With MACE-MPA-0 (machine-learned potential), we obtain for a neutral S antisite on the As site (S_As) (site 1 of 2) in rhombohedral Y8SiAs4S3 in R-3m (32 atoms per supercell, pure elements as reference) an energy of formation of -0.94 eV.